LAK on r2SCAN geometries run on amorphous ternary oxide containing indium and zinc in a mole ratio of 5 to 1, O atom (bonded to 2 In and 1 Zn; to 2 In and 2 Zn without the defect; 2.58 Å from the defect) at an O vacancy with one H 2.1 Å away (charge -1; as H on metal; the missing O was bonded to 3 In; the metals nearest to the vacant site are In at 1.7 Å, In at 1.8 Å, In at 2.2 Å, In at 3.6 Å and In at 3.9 Å) (remark: such values missed their lab check; a learned potential made the glass; the structure isn't a minimum in HSE06; metals trap two of the electrons, and in HSE06 such forms are almost never as stable as charge +1) finished: quadrupole coupling C_Q of ¹⁷O = 4.87 MHz